Calculated properties

ωB97M-V/SMD//B3LYP-D4 run on the aqueous cleavage of the Si-H bond of Si(SiH3)(PH2)(OH)-H (a cluster model of silicon with phosphorus) by F⁻, 3 further explicit waters, etchant at 1 mol/L, associative path (remark: this method missed its lab check) finished: free energy of the pre-reaction complex with respect to the isolated reactants at 25 °C = 20.2 kJ mol⁻¹, first transition-state free energy referenced to the reactants at infinite separation (silicon–fluorine bond formation, 25 °C) = 40.8 kJ mol⁻¹, ΔG of the first intermediate (adduct) vs. separated reactants at 25 °C = 24.0 kJ mol⁻¹, ΔG of the second intermediate vs. separated reactants (bond broken, new group bound to the center, 25 °C) = 81.7 kJ mol⁻¹, ΔG(separated reactants → TS3) at 25 °C with 2 H transfers in TS3 = 81.9 kJ mol⁻¹, G_rel of the product complex (25 °C, reference: infinitely separated reactants) = -48.2 kJ mol⁻¹
ωB97M-V/C-PCM//B3LYP-D4 run on the aqueous cleavage of the Si-C bond of SiF3-CH3 (a cluster model of a low-k organosilicate) by HF2⁻, 6 further explicit waters, etchant at 1 mol/L, associative path (remark: this method missed its lab check) finished: free energy of the pre-reaction complex with respect to the isolated reactants at 25 °C = 35.4 kJ mol⁻¹, ΔG of the first intermediate (adduct) vs. separated reactants at 25 °C = 18.1 kJ mol⁻¹, ΔG(TS2, Si–F formation + H transfer) vs. separated reactants at 25 °C = 40.7 kJ mol⁻¹, ΔG(IM2) relative to isolated reactants (adduct, T = 25 °C) = 30.4 kJ mol⁻¹, Gibbs energy of the third transition state relative to the separated reactants (Si-C breaks and H transfer, 25 °C) = 117.2 kJ/mol, G_rel of the product complex (25 °C, reference: infinitely separated reactants) = -94.8 kJ mol⁻¹
r2SCAN-D4/SMD//B3LYP-D4 run on the aqueous cleavage of the Si-Si bond of Si(SiH3)F2-SiH3 (a cluster model of silicon) by F⁻, 3 further explicit waters, etchant at 1 mol/L, associative path (remark: this method missed its lab check) finished: free energy of the pre-reaction complex with respect to the isolated reactants at 25 °C = 28.5 kJ mol⁻¹, ΔG of the first intermediate (adduct) vs. separated reactants at 25 °C = -7.6 kJ mol⁻¹, ΔG of the second intermediate vs. separated reactants (bond broken, new group bound to the center, 25 °C) = 46.1 kJ mol⁻¹, third transition-state free energy at 25 °C for silicon–oxygen bond formation with hydrogen transfer, referenced to infinitely separated reactants = 46.5 kJ mol⁻¹, G_rel of the product complex (25 °C, reference: infinitely separated reactants) = -121.5 kJ mol⁻¹
PBE0-D3(BJ)/SMD//B3LYP-D4 run on oxidation of the germanium model compound GeF₃–GeH₃ at its Ge–Ge bond by the HO₂⁻ anion in water, 3 more waters included explicitly, 1 mol dm⁻³ etchant, oxidation proceeds stepwise (remark: this method missed its lab check) finished: free energy of the pre-reaction complex with respect to the isolated reactants at 25 °C = 33.4 kJ mol⁻¹, ΔG of the first intermediate (adduct) vs. separated reactants at 25 °C = -41.9 kJ mol⁻¹, ΔG(IM2) relative to isolated reactants (adduct, T = 25 °C) = -16.8 kJ mol⁻¹, G(TS3) − G(separated reactants) at 25 °C for Ge–O bond breaking with 2 H transfers = 5.5 kJ mol⁻¹, G(INT3, adduct) − G(separated reactants) at 25 °C = -53.9 kJ mol⁻¹, ΔG(INT4) vs. separated reactants (adduct, 25 °C) = 10.2 kJ mol⁻¹
r2SCAN-D4/SMD//B3LYP-D4 run on neutral hydrolysis of the Si-O bond in the silicon oxynitride cluster model Si(NH₂)₃-OSiH₃ in water, associative mechanism, in pure water, 3 extra water molecules treated explicitly (remark: this method missed its lab check) finished: free energy of the pre-reaction complex with respect to the isolated reactants at 25 °C = 5.9 kJ mol⁻¹, ΔG_TS1 referenced to the separate reactants (Si–O bond making and H transfer, T = 25 °C) = 56.0 kJ mol⁻¹, ΔG of the first intermediate (adduct) vs. separated reactants at 25 °C = 56.4 kJ mol⁻¹, ΔG(IM2) relative to isolated reactants (adduct, T = 25 °C) = -19.0 kJ mol⁻¹, G_rel of the 3rd TS (H transfer, T = 25 °C, zero at separated reactants) = -4.0 kJ mol⁻¹, G(INT3, adduct) − G(separated reactants) at 25 °C = -19.7 kJ mol⁻¹
ωB97M-V/C-PCM//B3LYP-D4 run on Si(OSiH₃)₂(OH)–CH₃ + HF (aqueous Si–C cleavage, low-k organosilicate cluster model), explicit solvation by 3 further H2O, 1 mol dm⁻³ etchant, by an associative mechanism (remark: this method missed its lab check) finished: free energy of the pre-reaction complex with respect to the isolated reactants at 25 °C = 29.1 kJ mol⁻¹, relative Gibbs free energy of TS1 (Si-F bond forming and 2 H transfers, 25 °C, separated reactants set to zero) = 83.6 kJ mol⁻¹, Gibbs free energy of the intermediate (adduct) relative to the separated reactants at 25 °C = 68.8 kJ mol⁻¹, Gibbs free energy of TS2 (Si–C bond cleavage with H transfer) relative to the separated reactants at 25 °C = 175.9 kJ mol⁻¹, G_rel of the product complex (25 °C, reference: infinitely separated reactants) = -80.3 kJ mol⁻¹
LC-ωPBE-D3(BJ)/SMD//B3LYP-D4 run on Si–O bond cleavage in Si(OSiH₃)(OH)₂-OSiH₃ (a cluster model of SiO₂) by H₂O₂ in aqueous solution with the reagent's O–O bond left intact, explicit solvation by 3 further H2O, 1 mol dm⁻³ etchant, by an associative mechanism (remark: this method missed its lab check) finished: free energy of the pre-reaction complex with respect to the isolated reactants at 25 °C = 23.8 kJ mol⁻¹, ΔG_TS1 referenced to the separate reactants (Si–O bond making and H transfer, T = 25 °C) = 74.4 kJ mol⁻¹, ΔG of the first intermediate (adduct) vs. separated reactants at 25 °C = 70.5 kJ mol⁻¹, relative free energy of the second transition structure (H transfer) at 25 °C, with the sum of the isolated reactants set to zero = 83.5 kJ mol⁻¹, ΔG(IM2) relative to isolated reactants (adduct, T = 25 °C) = 82.7 kJ mol⁻¹, ΔG‡ for Si-O bond cleavage via TS3 measured from the separated reactants at 25 °C = 87.7 kJ mol⁻¹
DLPNO-CCSD(T)/CBS//B3LYP-D4 plus ωB97M-V/SMD solvation run on Si–Si bond scission in Si(OH)₃-SiH₃ (Si cluster model) by aqueous F⁻ in the presence of NH₄⁺, 1 M pre-complexed etchant, +3 explicit H2O, associative route (remark: this method missed its lab check) finished: free energy of the pre-reaction complex with respect to the isolated reactants at 25 °C = 17.7 kJ mol⁻¹, first transition-state free energy referenced to the reactants at infinite separation (silicon–fluorine bond formation, 25 °C) = 50.0 kJ mol⁻¹, ΔG of the first intermediate (adduct) vs. separated reactants at 25 °C = 30.4 kJ mol⁻¹, Gibbs energy change from the separated reactants to transition state 2 (Si–Si bond scission) at 25 °C = 59.9 kJ mol⁻¹, ΔG of the second intermediate vs. separated reactants (bond broken, new group bound to the center, 25 °C) = 32.7 kJ mol⁻¹, G_rel of the 3rd TS (H transfer, T = 25 °C, zero at separated reactants) = 34.6 kJ mol⁻¹